Relaxed structures from a DFT study of a neutral Te atom on Si's site in clean Si(111)-2×2 with adatoms

They can include metastable forms and reference structures, such as a clean host or a free molecule. Learned potentials proposed many of the starting structures, and made any amorphous part.

A slab (H12Si122Te), relaxed in r2SCAN+rVV10 with the first 36 atoms held:
135
Lattice="13.3149 0 0 6.6575 11.5311 0 0 0 30" pbc="T T F"
H 4.438 0 6
H 11.096 0 6
H 1.11 1.922 6
H 7.767 1.922 6
H 4.438 3.844 6
H 11.096 3.844 6
H 7.767 5.766 6
H 14.425 5.766 6
H 4.438 7.687 6
H 11.096 7.687 6
H 7.767 9.609 6
H 14.425 9.609 6
Si 4.438 0 7.49
Si 11.096 0 7.49
Si 1.11 1.922 7.49
Si 7.767 1.922 7.49
Si 4.438 3.844 7.49
Si 11.096 3.844 7.49
Si 7.767 5.766 7.49
Si 14.425 5.766 7.49
Si 4.438 7.687 7.49
Si 11.096 7.687 7.49
Si 7.767 9.609 7.49
Si 14.425 9.609 7.49
Si 0 0 8.275
Si 6.657 0 8.275
Si 3.329 1.922 8.275
Si 9.986 1.922 8.275
Si 6.658 3.844 8.275
Si 13.315 3.844 8.275
Si 3.329 5.766 8.275
Si 9.986 5.766 8.275
Si 6.657 7.687 8.275
Si 13.315 7.687 8.275
Si 9.986 9.609 8.275
Si 16.644 9.609 8.275
Si 0.005 0.007 10.622
Si 3.315 1.922 10.619
Si 9.986 1.922 10.634
Si 13.319 3.838 10.621
Si 6.661 3.851 10.621
Si 3.329 5.766 10.635
Si 9.978 5.767 10.621
Si 6.664 7.676 10.619
Si 13.322 7.699 10.619
Si 9.986 9.609 10.635
Si 16.635 9.609 10.622
Si 13.318 11.524 10.621
Si 2.218 0 11.428
Si 5.541 1.922 11.354
Si 12.208 1.922 11.425
Si 2.218 3.843 11.428
Si 8.875 3.846 11.425
Si 5.549 5.765 11.428
Si 12.209 5.772 11.354
Si 8.877 7.686 11.428
Si 15.534 7.689 11.428
Si 5.551 9.603 11.354
Si 12.206 9.61 11.428
Si 15.533 11.529 11.425
Si 5.539 1.922 13.681
Si 12.21 5.773 13.681
Si 5.552 9.602 13.681
Si 2.216 0.006 13.792
Si 12.212 1.922 13.786
Si 2.215 3.838 13.793
Si 8.873 3.85 13.786
Si 5.555 5.766 13.793
Si 8.873 7.682 13.793
Si 15.531 7.694 13.792
Si 12.212 9.609 13.793
Si 15.53 11.525 13.786
Si 4.455 0.029 14.534
Si 7.718 1.922 14.511
Si 4.455 3.815 14.534
Si 11.12 3.886 14.511
Si 14.391 5.765 14.534
Si 4.454 7.717 14.534
Si 11.112 7.658 14.534
Si 7.734 9.61 14.534
Si 17.777 11.489 14.511
Si 1.109 1.922 14.609
Si 7.767 5.765 14.609
Si 14.425 9.61 14.609
Si 4.483 0.069 16.893
Si 7.69 1.923 16.852
Si 4.483 3.775 16.893
Si 11.134 3.911 16.852
Si 14.342 5.761 16.893
Si 11.133 7.614 16.893
Si 17.79 7.761 16.893
Si 7.685 9.615 16.893
Si 17.791 11.465 16.853
Si 1.112 1.922 16.985
Si 7.765 5.768 16.985
Si 14.423 9.607 16.985
Si 9.986 1.922 17.233
Si 3.329 5.766 17.312
Si 9.986 9.609 17.312
Si 6.673 0 17.799
Si 13.307 0.014 17.799
Si 3.325 1.922 17.804
Si 6.673 3.845 17.799
Si 13.307 3.83 17.799
Si 9.978 5.753 17.799
Si 6.659 7.685 17.804
Si 13.316 7.691 17.804
Si 16.635 9.623 17.799
Si 9.985 1.924 19.473
Si 16.642 5.768 19.59
Si 9.985 9.612 19.59
Si 6.584 0.122 20.21
Si 3.477 1.924 20.208
Si 6.583 3.723 20.21
Si 13.246 3.968 20.21
Si 10.128 5.77 20.21
Si 13.239 7.56 20.208
Si 6.583 7.816 20.208
Si 16.785 9.608 20.21
Si 6.587 11.408 20.21
Si 8.959 0.143 20.618
Si 12.04 1.922 20.619
Si 8.958 3.703 20.618
Si 2.276 3.94 20.72
Si 5.436 5.768 20.72
Si 15.586 7.592 20.72
Si 8.93 7.785 20.72
Si 12.094 9.607 20.72
Si 8.933 11.438 20.72
Si 5.552 1.922 21.325
Si 12.203 5.762 21.324
Si 18.86 9.614 21.324
Si 16.643 5.767 21.996
Si 9.985 9.61 21.996
Te 9.986 1.922 22.509

A slab (H12Si122Te), relaxed in r2SCAN+rVV10 with the first 36 atoms held:
135
Lattice="13.3149 0 0 6.6575 11.5311 0 0 0 30" pbc="T T F"
H 4.438 0 6
H 11.096 0 6
H 1.11 1.922 6
H 7.767 1.922 6
H 4.438 3.844 6
H 11.096 3.844 6
H 7.767 5.766 6
H 14.425 5.766 6
H 4.438 7.687 6
H 11.096 7.687 6
H 7.767 9.609 6
H 14.425 9.609 6
Si 4.438 0 7.49
Si 11.096 0 7.49
Si 1.11 1.922 7.49
Si 7.767 1.922 7.49
Si 4.438 3.844 7.49
Si 11.096 3.844 7.49
Si 7.767 5.766 7.49
Si 14.425 5.766 7.49
Si 4.438 7.687 7.49
Si 11.096 7.687 7.49
Si 7.767 9.609 7.49
Si 14.425 9.609 7.49
Si 0 0 8.275
Si 6.657 0 8.275
Si 3.329 1.922 8.275
Si 9.986 1.922 8.275
Si 6.658 3.844 8.275
Si 13.315 3.844 8.275
Si 3.329 5.766 8.275
Si 9.986 5.766 8.275
Si 6.657 7.687 8.275
Si 13.315 7.687 8.275
Si 9.986 9.609 8.275
Si 16.644 9.609 8.275
Si 0.005 0.009 10.622
Si 3.323 1.923 10.622
Si 9.987 1.92 10.633
Si 13.316 3.835 10.62
Si 6.665 3.85 10.62
Si 9.977 5.763 10.62
Si 16.642 5.766 10.632
Si 6.658 7.687 10.623
Si 13.317 7.693 10.622
Si 9.987 9.611 10.632
Si 16.634 9.609 10.622
Si 13.322 11.526 10.62
Si 2.22 0.003 11.426
Si 5.551 1.922 11.365
Si 12.206 1.921 11.427
Si 8.878 3.842 11.427
Si 15.53 3.842 11.419
Si 5.551 5.765 11.415
Si 12.203 5.763 11.365
Si 8.876 7.685 11.415
Si 15.531 7.688 11.426
Si 12.209 9.612 11.419
Si 18.858 9.618 11.374
Si 15.534 11.53 11.427
Si 5.558 1.923 13.698
Si 12.199 5.758 13.698
Si 18.852 9.628 13.71
Si 2.221 0.009 13.789
Si 12.212 1.922 13.79
Si 8.877 3.843 13.79
Si 15.522 3.837 13.778
Si 5.556 5.765 13.773
Si 8.873 7.68 13.773
Si 15.526 7.69 13.788
Si 12.217 9.616 13.778
Si 15.531 11.525 13.79
Si 4.461 0.031 14.533
Si 7.743 1.918 14.546
Si 4.446 3.818 14.508
Si 11.112 3.862 14.546
Si 14.386 5.761 14.533
Si 4.456 7.711 14.513
Si 11.114 7.668 14.508
Si 7.738 9.606 14.513
Si 1.11 1.922 14.607
Si 7.768 5.763 14.588
Si 14.424 9.609 14.607
Si 17.757 11.525 14.566
Si 4.495 0.071 16.891
Si 7.703 1.908 16.902
Si 4.455 3.777 16.858
Si 11.14 3.892 16.902
Si 14.335 5.752 16.891
Si 11.145 7.639 16.858
Si 4.48 7.753 16.86
Si 7.689 9.606 16.86
Si 17.766 11.508 16.929
Si 1.11 1.917 16.981
Si 7.763 5.773 16.958
Si 14.428 9.606 16.981
Si 16.636 5.771 17.292
Si 9.986 9.618 17.292
Si 9.961 1.966 17.492
Si 6.644 3.849 17.73
Si 9.988 5.78 17.73
Si 3.324 1.92 17.793
Si 13.32 3.822 17.826
Si 6.66 7.682 17.774
Si 13.319 7.69 17.793
Si 16.647 9.599 17.771
Si 6.665 11.523 17.771
Si 13.332 11.516 17.826
Si 16.597 5.773 19.57
Si 10.003 9.653 19.57
Si 10.056 1.8 19.776
Si 6.382 3.727 20.087
Si 10.225 5.946 20.087
Si 16.805 9.584 20.146
Si 6.599 11.379 20.146
Si 6.654 0.098 20.231
Si 3.478 1.933 20.2
Si 13.232 3.895 20.231
Si 13.23 7.564 20.2
Si 6.586 7.812 20.171
Si 15.581 3.942 20.713
Si 5.385 5.795 20.699
Si 15.575 7.604 20.696
Si 8.933 7.843 20.699
Si 12.097 9.617 20.713
Si 8.928 11.454 20.696
Si 8.995 0.005 20.868
Si 12.142 1.822 20.868
Te 8.862 3.869 21.059
Si 5.562 1.907 21.314
Si 12.211 5.746 21.313
Si 5.552 9.603 21.283
Si 16.616 5.78 21.983
Si 9.988 9.641 21.983
Si 10.236 1.49 22.468

A slab (H12Si122Te), relaxed in r2SCAN+rVV10 with the first 36 atoms held:
135
Lattice="13.3149 0 0 6.6575 11.5311 0 0 0 30" pbc="T T F"
H 4.438 0 6
H 11.096 0 6
H 1.11 1.922 6
H 7.767 1.922 6
H 4.438 3.844 6
H 11.096 3.844 6
H 7.767 5.766 6
H 14.425 5.766 6
H 4.438 7.687 6
H 11.096 7.687 6
H 7.767 9.609 6
H 14.425 9.609 6
Si 4.438 0 7.49
Si 11.096 0 7.49
Si 1.11 1.922 7.49
Si 7.767 1.922 7.49
Si 4.438 3.844 7.49
Si 11.096 3.844 7.49
Si 7.767 5.766 7.49
Si 14.425 5.766 7.49
Si 4.438 7.687 7.49
Si 11.096 7.687 7.49
Si 7.767 9.609 7.49
Si 14.425 9.609 7.49
Si 0 0 8.275
Si 6.657 0 8.275
Si 3.329 1.922 8.275
Si 9.986 1.922 8.275
Si 6.658 3.844 8.275
Si 13.315 3.844 8.275
Si 3.329 5.766 8.275
Si 9.986 5.766 8.275
Si 6.657 7.687 8.275
Si 13.315 7.687 8.275
Si 9.986 9.609 8.275
Si 16.644 9.609 8.275
Si 13.317 0.008 10.621
Si 3.318 1.923 10.62
Si 9.987 1.922 10.634
Si 13.317 3.837 10.621
Si 6.662 3.853 10.62
Si 3.328 5.766 10.634
Si 9.978 5.767 10.621
Si 6.662 7.682 10.621
Si 13.319 7.694 10.621
Si 9.986 9.609 10.634
Si 16.636 9.609 10.621
Si 13.319 11.523 10.62
Si 2.217 0.001 11.422
Si 5.547 1.923 11.356
Si 12.207 1.922 11.427
Si 8.877 3.846 11.422
Si 15.531 3.843 11.424
Si 5.55 5.768 11.424
Si 12.205 5.767 11.365
Si 8.875 7.686 11.427
Si 15.533 7.689 11.426
Si 5.547 9.61 11.365
Si 12.207 9.608 11.423
Si 15.534 11.529 11.423
Si 5.548 1.922 13.684
Si 12.205 5.766 13.697
Si 5.548 9.61 13.697
Si 2.211 0.004 13.783
Si 12.21 1.922 13.791
Si 15.526 3.84 13.785
Si 8.877 3.852 13.783
Si 5.555 5.77 13.785
Si 8.874 7.683 13.791
Si 15.532 7.691 13.789
Si 12.213 9.605 13.785
Si 15.534 11.522 13.785
Si 4.453 0.027 14.511
Si 7.736 1.922 14.511
Si 4.453 3.818 14.514
Si 11.112 3.873 14.535
Si 14.391 5.767 14.535
Si 4.454 7.717 14.535
Si 11.111 7.659 14.536
Si 7.734 9.609 14.535
Si 17.77 11.503 14.536
Si 1.11 1.921 14.603
Si 7.768 5.765 14.603
Si 14.426 9.608 14.602
Si 4.466 0.041 16.86
Si 7.717 1.919 16.86
Si 4.466 3.796 16.864
Si 11.136 3.907 16.888
Si 14.349 5.763 16.888
Si 11.136 7.618 16.891
Si 4.478 7.751 16.888
Si 7.692 9.607 16.888
Si 17.793 11.461 16.891
Si 14.406 1.918 16.979
Si 7.779 5.78 16.979
Si 14.437 9.587 16.977
Si 10.001 1.918 17.333
Si 16.639 5.773 17.331
Si 9.982 9.595 17.332
Si 3.328 1.918 17.73
Si 6.661 3.842 17.73
Si 13.318 11.526 17.723
Si 13.318 3.839 17.803
Si 9.986 5.762 17.808
Si 6.66 7.682 17.803
Si 13.318 7.687 17.807
Si 16.643 9.606 17.807
Si 6.661 11.529 17.808
Si 10.004 1.91 19.613
Si 16.643 5.767 19.612
Si 9.988 9.588 19.613
Si 3.223 1.915 20.11
Si 6.716 3.932 20.11
Si 13.377 11.424 20.103
Si 13.233 3.948 20.2
Si 10.136 5.777 20.207
Si 13.265 7.544 20.207
Si 6.608 7.81 20.2
Si 16.793 9.581 20.207
Si 19.888 11.407 20.207
Si 12.087 1.911 20.739
Si 15.601 7.571 20.738
Si 8.945 7.784 20.739
Si 9.009 0.089 20.764
Si 9.006 3.736 20.759
Si 15.565 3.995 20.761
Si 5.401 5.814 20.761
Si 12.062 9.539 20.763
Si 8.905 11.365 20.759
Te 5.555 1.909 21.239
Si 12.213 5.753 21.312
Si 5.555 9.597 21.312
Si 10.009 1.917 22.146
Si 16.638 5.775 22.15
Si 9.98 9.587 22.145

A slab (H12Si122Te, net moment 2 μB), relaxed in r2SCAN+rVV10 with the first 36 atoms held:
135
Lattice="13.3149 0 0 6.6575 11.5311 0 0 0 30" pbc="T T F"
H 4.438 0 6
H 11.096 0 6
H 1.11 1.922 6
H 7.767 1.922 6
H 4.438 3.844 6
H 11.096 3.844 6
H 7.767 5.766 6
H 14.425 5.766 6
H 4.438 7.687 6
H 11.096 7.687 6
H 7.767 9.609 6
H 14.425 9.609 6
Si 4.438 0 7.49
Si 11.096 0 7.49
Si 1.11 1.922 7.49
Si 7.767 1.922 7.49
Si 4.438 3.844 7.49
Si 11.096 3.844 7.49
Si 7.767 5.766 7.49
Si 14.425 5.766 7.49
Si 4.438 7.687 7.49
Si 11.096 7.687 7.49
Si 7.767 9.609 7.49
Si 14.425 9.609 7.49
Si 0 0 8.275
Si 6.657 0 8.275
Si 3.329 1.922 8.275
Si 9.986 1.922 8.275
Si 6.658 3.844 8.275
Si 13.315 3.844 8.275
Si 3.329 5.766 8.275
Si 9.986 5.766 8.275
Si 6.657 7.687 8.275
Si 13.315 7.687 8.275
Si 9.986 9.609 8.275
Si 16.644 9.609 8.275
Si 13.318 0.008 10.621
Si 3.319 1.922 10.62
Si 9.987 1.922 10.634
Si 13.318 3.837 10.621
Si 6.662 3.853 10.62
Si 3.328 5.767 10.634
Si 9.978 5.767 10.621
Si 6.662 7.681 10.621
Si 13.32 7.694 10.621
Si 9.986 9.609 10.634
Si 16.635 9.609 10.621
Si 13.32 11.523 10.62
Si 2.217 0.001 11.424
Si 5.548 1.922 11.356
Si 12.207 1.922 11.427
Si 8.877 3.846 11.424
Si 15.532 3.843 11.424
Si 5.55 5.767 11.424
Si 12.205 5.766 11.363
Si 8.876 7.686 11.427
Si 15.533 7.689 11.427
Si 5.548 9.609 11.363
Si 12.207 9.608 11.424
Si 15.534 11.529 11.424
Si 5.548 1.922 13.684
Si 12.205 5.766 13.693
Si 5.548 9.61 13.692
Si 2.211 0.004 13.785
Si 12.21 1.922 13.79
Si 15.526 3.84 13.785
Si 8.877 3.852 13.786
Si 5.555 5.77 13.785
Si 8.874 7.684 13.79
Si 15.532 7.692 13.79
Si 12.212 9.605 13.786
Si 15.534 11.523 13.786
Si 4.454 0.027 14.514
Si 7.736 1.922 14.514
Si 4.454 3.817 14.513
Si 11.114 3.874 14.534
Si 14.39 5.766 14.534
Si 4.455 7.718 14.533
Si 11.113 7.657 14.534
Si 7.732 9.609 14.534
Si 17.771 11.501 14.534
Si 1.109 1.922 14.604
Si 7.767 5.766 14.604
Si 14.425 9.609 14.604
Si 4.463 0.045 16.864
Si 7.715 1.923 16.863
Si 4.463 3.801 16.864
Si 11.133 3.912 16.887
Si 14.345 5.767 16.888
Si 11.133 7.622 16.887
Si 17.792 7.757 16.887
Si 7.688 9.611 16.887
Si 17.791 11.466 16.886
Si 14.402 1.923 16.98
Si 7.778 5.786 16.98
Si 14.435 9.591 16.98
Si 9.998 1.923 17.332
Si 16.636 5.779 17.329
Si 9.978 9.599 17.331
Si 3.324 1.923 17.731
Si 6.659 3.848 17.731
Si 13.316 11.529 17.732
Si 13.315 0.002 17.807
Si 13.315 3.844 17.807
Si 9.985 5.766 17.807
Si 6.657 7.688 17.806
Si 13.313 7.689 17.807
Si 16.643 9.611 17.807
Si 9.999 1.924 19.609
Si 16.635 5.779 19.607
Si 9.978 9.599 19.608
Si 3.215 1.922 20.114
Si 6.715 3.942 20.114
Si 13.373 11.434 20.115
Si 13.222 3.959 20.207
Si 10.129 5.787 20.206
Si 13.257 7.554 20.207
Si 6.603 7.825 20.206
Si 16.787 9.594 20.206
Si 19.881 11.42 20.206
Si 12.074 1.923 20.749
Si 15.595 7.581 20.741
Si 8.94 7.8 20.747
Si 9.006 0.108 20.766
Si 9.007 3.74 20.764
Si 15.557 4.007 20.76
Si 5.395 5.827 20.76
Si 12.05 9.552 20.764
Si 8.901 11.368 20.762
Te 5.548 1.922 21.241
Si 12.204 5.767 21.317
Si 18.862 9.611 21.314
Si 16.633 5.785 22.137
Si 10.004 1.924 22.157
Si 9.975 9.594 22.15

A slab (H12Si122Te), relaxed in r2SCAN+rVV10 with the first 36 atoms held:
135
Lattice="13.3149 0 0 6.6575 11.5311 0 0 0 30" pbc="T T F"
H 4.438 0 6
H 11.096 0 6
H 1.11 1.922 6
H 7.767 1.922 6
H 4.438 3.844 6
H 11.096 3.844 6
H 7.767 5.766 6
H 14.425 5.766 6
H 4.438 7.687 6
H 11.096 7.687 6
H 7.767 9.609 6
H 14.425 9.609 6
Si 4.438 0 7.49
Si 11.096 0 7.49
Si 1.11 1.922 7.49
Si 7.767 1.922 7.49
Si 4.438 3.844 7.49
Si 11.096 3.844 7.49
Si 7.767 5.766 7.49
Si 14.425 5.766 7.49
Si 4.438 7.687 7.49
Si 11.096 7.687 7.49
Si 7.767 9.609 7.49
Si 14.425 9.609 7.49
Si 0 0 8.275
Si 6.657 0 8.275
Si 3.329 1.922 8.275
Si 9.986 1.922 8.275
Si 6.658 3.844 8.275
Si 13.315 3.844 8.275
Si 3.329 5.766 8.275
Si 9.986 5.766 8.275
Si 6.657 7.687 8.275
Si 13.315 7.687 8.275
Si 9.986 9.609 8.275
Si 16.644 9.609 8.275
Si 0.006 0.007 10.622
Si 3.314 1.922 10.619
Si 9.986 1.922 10.634
Si 13.321 3.838 10.622
Si 6.66 3.852 10.622
Si 3.329 5.766 10.635
Si 9.977 5.768 10.622
Si 6.664 7.676 10.619
Si 13.322 7.7 10.619
Si 9.986 9.61 10.635
Si 16.635 9.608 10.622
Si 13.317 11.523 10.622
Si 2.219 0 11.429
Si 5.54 1.922 11.352
Si 12.208 1.922 11.424
Si 2.219 3.844 11.43
Si 8.875 3.846 11.424
Si 5.548 5.766 11.43
Si 12.209 5.772 11.352
Si 8.876 7.688 11.43
Si 15.534 7.688 11.429
Si 5.552 9.603 11.352
Si 12.205 9.61 11.43
Si 15.533 11.529 11.424
Si 5.532 1.922 13.677
Si 12.213 5.779 13.678
Si 5.556 9.596 13.677
Si 2.217 0.005 13.794
Si 12.216 1.922 13.786
Si 2.217 3.839 13.794
Si 8.871 3.853 13.786
Si 5.553 5.767 13.794
Si 8.874 7.684 13.794
Si 15.531 7.692 13.794
Si 12.211 9.609 13.794
Si 15.529 11.523 13.786
Si 4.456 0.028 14.539
Si 7.713 1.922 14.504
Si 4.457 3.816 14.539
Si 11.122 3.889 14.503
Si 14.391 5.764 14.54
Si 11.111 7.658 14.54
Si 17.769 7.718 14.539
Si 7.734 9.611 14.539
Si 17.78 11.485 14.504
Si 1.112 1.922 14.61
Si 7.766 5.767 14.61
Si 14.424 9.608 14.609
Si 7.659 1.924 16.847
Si 11.151 3.94 16.848
Si 17.808 11.439 16.847
Si 4.487 0.072 16.899
Si 4.488 3.775 16.899
Si 14.34 5.76 16.9
Si 11.133 7.612 16.899
Si 17.79 7.766 16.899
Si 7.682 9.618 16.899
Si 1.116 1.923 16.984
Si 9.987 1.925 17.046
Si 7.765 5.772 16.984
Si 14.422 9.605 16.984
Si 3.33 5.767 17.315
Si 9.987 9.611 17.315
Si 13.319 0.022 17.818
Si 3.326 1.923 17.809
Si 13.32 3.825 17.818
Si 6.674 3.858 17.818
Si 9.967 5.76 17.818
Si 6.66 7.686 17.808
Si 13.317 7.691 17.809
Si 16.625 9.618 17.818
Si 13.331 11.519 17.817
Te 9.984 1.922 19.548
Si 3.328 5.766 19.591
Si 9.984 9.611 19.591
Si 6.604 0.118 20.223
Si 3.478 1.923 20.211
Si 6.603 3.728 20.225
Si 13.241 3.95 20.225
Si 10.115 5.755 20.225
Si 13.24 7.559 20.211
Si 6.584 7.816 20.21
Si 16.773 9.623 20.223
Si 19.897 11.427 20.225
Si 2.274 3.939 20.719
Si 5.438 5.766 20.718
Si 15.588 7.594 20.718
Si 8.931 7.783 20.718
Si 12.095 9.61 20.718
Si 8.931 11.438 20.718
Si 8.914 0.065 21.002
Si 12.13 1.922 21.005
Si 8.913 3.781 21.004
Si 5.555 1.922 21.316
Si 12.203 5.76 21.317
Si 18.86 9.615 21.316
Si 3.329 5.768 21.998
Si 9.987 9.611 21.998
Si 9.987 1.924 22.586

A slab (H12Si122Te), relaxed in r2SCAN+rVV10 with the first 36 atoms held:
135
Lattice="13.3149 0 0 6.6575 11.5311 0 0 0 30" pbc="T T F"
H 4.438 0 6
H 11.096 0 6
H 1.11 1.922 6
H 7.767 1.922 6
H 4.438 3.844 6
H 11.096 3.844 6
H 7.767 5.766 6
H 14.425 5.766 6
H 4.438 7.687 6
H 11.096 7.687 6
H 7.767 9.609 6
H 14.425 9.609 6
Si 4.438 0 7.49
Si 11.096 0 7.49
Si 1.11 1.922 7.49
Si 7.767 1.922 7.49
Si 4.438 3.844 7.49
Si 11.096 3.844 7.49
Si 7.767 5.766 7.49
Si 14.425 5.766 7.49
Si 4.438 7.687 7.49
Si 11.096 7.687 7.49
Si 7.767 9.609 7.49
Si 14.425 9.609 7.49
Si 0 0 8.275
Si 6.657 0 8.275
Si 3.329 1.922 8.275
Si 9.986 1.922 8.275
Si 6.658 3.844 8.275
Si 13.315 3.844 8.275
Si 3.329 5.766 8.275
Si 9.986 5.766 8.275
Si 6.657 7.687 8.275
Si 13.315 7.687 8.275
Si 9.986 9.609 8.275
Si 16.644 9.609 8.275
Si 0.004 0.009 10.621
Si 3.318 1.922 10.62
Si 9.988 1.921 10.635
Si 13.317 3.837 10.621
Si 6.661 3.851 10.622
Si 9.978 5.766 10.62
Si 16.642 5.767 10.635
Si 6.662 7.681 10.62
Si 13.32 7.696 10.621
Si 9.987 9.611 10.634
Si 16.636 9.608 10.621
Si 13.32 11.522 10.62
Si 2.218 0.002 11.426
Si 5.546 1.92 11.357
Si 12.208 1.922 11.43
Si 8.876 3.845 11.425
Si 15.531 3.843 11.423
Si 5.548 5.766 11.425
Si 12.204 5.767 11.36
Si 8.876 7.687 11.422
Si 15.533 7.69 11.43
Si 5.55 9.61 11.36
Si 12.208 9.609 11.427
Si 15.535 11.528 11.423
Si 5.546 1.919 13.685
Si 12.205 5.766 13.689
Si 5.548 9.61 13.689
Si 2.214 0.008 13.79
Si 12.212 1.921 13.794
Si 8.88 3.848 13.787
Si 15.52 3.84 13.784
Si 5.55 5.771 13.788
Si 8.877 7.688 13.784
Si 15.529 7.693 13.793
Si 12.215 9.609 13.79
Si 15.537 11.517 13.785
Si 4.454 0.026 14.528
Si 7.735 1.916 14.51
Si 4.449 3.814 14.509
Si 11.117 3.875 14.535
Si 14.386 5.767 14.535
Si 11.113 7.659 14.531
Si 17.77 7.722 14.534
Si 7.734 9.61 14.531
Si 17.774 11.499 14.536
Si 1.11 1.922 14.614
Si 7.769 5.768 14.589
Si 14.425 9.61 14.615
Si 4.476 0.065 16.884
Si 7.725 1.878 16.861
Si 4.421 3.785 16.86
Si 11.144 3.904 16.885
Si 14.346 5.762 16.886
Si 11.141 7.621 16.889
Si 17.781 7.759 16.884
Si 7.687 9.615 16.888
Si 17.789 11.461 16.886
Si 14.418 1.924 16.991
Si 7.795 5.813 16.967
Si 14.43 9.605 16.992
Si 10.006 1.922 17.341
Si 16.634 5.782 17.34
Si 9.985 9.606 17.313
Si 6.663 3.853 17.576
Si 13.315 0.005 17.807
Si 3.32 1.911 17.801
Si 13.32 3.84 17.819
Si 9.997 5.76 17.805
Si 6.648 7.693 17.804
Si 13.319 7.69 17.808
Si 16.638 9.612 17.82
Si 13.31 11.518 17.801
Si 10.024 1.878 19.614
Si 16.585 5.777 19.612
Si 9.981 9.601 19.593
Si 6.623 0.074 20.201
Si 3.411 1.93 20.201
Te 6.618 3.778 20.239
Si 13.249 3.942 20.216
Si 10.166 5.802 20.202
Si 13.256 7.553 20.208
Si 6.6 7.858 20.201
Si 16.763 9.603 20.217
Si 19.885 11.414 20.208
Si 8.936 7.79 20.746
Si 12.094 9.585 20.718
Si 8.913 11.423 20.718
Si 8.967 0.113 20.768
Si 12.081 1.913 20.773
Si 15.587 3.977 20.766
Si 15.59 7.576 20.772
Si 9.224 3.696 20.861
Si 5.245 5.991 20.86
Si 12.23 5.757 21.33
Si 18.846 9.625 21.327
Si 5.44 1.733 21.417
Si 9.995 9.625 22.007
Si 10.064 1.821 22.257
Si 16.518 5.781 22.255

A slab (H12Si122Te), relaxed in r2SCAN+rVV10 with the first 36 atoms held:
135
Lattice="13.3149 0 0 6.6575 11.5311 0 0 0 30" pbc="T T F"
H 4.438 0 6
H 11.096 0 6
H 1.11 1.922 6
H 7.767 1.922 6
H 4.438 3.844 6
H 11.096 3.844 6
H 7.767 5.766 6
H 14.425 5.766 6
H 4.438 7.687 6
H 11.096 7.687 6
H 7.767 9.609 6
H 14.425 9.609 6
Si 4.438 0 7.49
Si 11.096 0 7.49
Si 1.11 1.922 7.49
Si 7.767 1.922 7.49
Si 4.438 3.844 7.49
Si 11.096 3.844 7.49
Si 7.767 5.766 7.49
Si 14.425 5.766 7.49
Si 4.438 7.687 7.49
Si 11.096 7.687 7.49
Si 7.767 9.609 7.49
Si 14.425 9.609 7.49
Si 0 0 8.275
Si 6.657 0 8.275
Si 3.329 1.922 8.275
Si 9.986 1.922 8.275
Si 6.658 3.844 8.275
Si 13.315 3.844 8.275
Si 3.329 5.766 8.275
Si 9.986 5.766 8.275
Si 6.657 7.687 8.275
Si 13.315 7.687 8.275
Si 9.986 9.609 8.275
Si 16.644 9.609 8.275
Si 0.004 0.008 10.623
Si 3.309 1.922 10.616
Si 9.986 1.922 10.638
Si 13.318 3.836 10.623
Si 6.662 3.851 10.623
Si 3.329 5.766 10.634
Si 9.977 5.765 10.623
Si 6.667 7.671 10.616
Si 13.324 7.704 10.616
Si 9.986 9.609 10.634
Si 16.635 9.61 10.623
Si 13.32 11.524 10.623
Si 5.535 1.922 11.341
Si 12.211 5.777 11.341
Si 5.554 9.599 11.341
Si 2.217 -0.001 11.428
Si 8.877 0 11.437
Si 12.205 1.922 11.437
Si 8.877 3.844 11.437
Si 15.531 3.845 11.428
Si 5.548 5.763 11.428
Si 8.878 7.686 11.428
Si 15.536 7.689 11.428
Si 12.206 9.612 11.428
Si 5.514 1.922 13.662
Si 12.222 5.795 13.662
Si 5.565 9.58 13.662
Si 2.212 0.002 13.791
Si 12.216 1.922 13.807
Si 15.527 3.843 13.791
Si 8.871 3.853 13.807
Si 5.553 5.761 13.792
Si 8.879 7.681 13.792
Si 15.536 7.694 13.791
Si 12.21 9.615 13.791
Si 15.529 11.522 13.807
Si 4.449 0.029 14.535
Si 7.69 1.922 14.507
Si 4.448 3.815 14.534
Si 11.134 3.911 14.507
Si 14.394 5.771 14.535
Si 4.458 7.711 14.535
Si 11.116 7.664 14.534
Si 7.737 9.604 14.534
Si 17.792 11.465 14.508
Si 1.115 1.922 14.61
Si 7.764 5.77 14.61
Si 14.422 9.605 14.61
Si 4.461 0.073 16.893
Si 7.413 1.923 16.852
Te 9.986 1.922 16.908
Si 4.461 3.772 16.893
Si 11.272 4.151 16.852
Si 14.349 5.783 16.893
Si 11.147 7.631 16.893
Si 4.489 7.744 16.893
Si 7.692 9.594 16.893
Si 17.929 11.226 16.852
Si 14.423 1.923 16.982
Si 7.768 5.765 16.982
Si 14.425 9.611 16.982
Si 3.328 5.766 17.328
Si 9.986 9.61 17.328
Si 3.314 1.923 17.822
Si 6.664 7.675 17.822
Si 13.322 7.701 17.822
Si 6.622 3.892 17.861
Si 13.374 3.851 17.861
Si 9.962 5.82 17.861
Si 16.619 9.556 17.861
Si 6.716 11.526 17.861
Si 13.28 11.484 17.86
Si 9.985 1.925 19.635
Si 16.643 5.769 19.601
Si 9.984 9.612 19.601
Si 3.473 1.924 20.224
Si 13.241 7.564 20.224
Si 6.585 7.813 20.224
Si 6.612 0.124 20.252
Si 6.61 3.721 20.253
Si 13.23 3.945 20.253
Si 10.116 5.745 20.253
Si 16.773 9.634 20.253
Si 19.886 11.431 20.253
Si 15.583 3.94 20.731
Si 5.441 5.761 20.731
Si 15.591 7.6 20.731
Si 8.934 7.778 20.731
Si 12.098 9.615 20.731
Si 8.924 11.438 20.731
Si 8.969 0.161 20.759
Si 12.02 1.923 20.758
Si 8.967 3.687 20.759
Si 5.547 1.922 21.329
Si 12.206 5.767 21.329
Si 5.548 9.609 21.329
Si 16.642 5.767 22.003
Si 9.986 9.611 22.003
Si 9.985 1.924 22.27
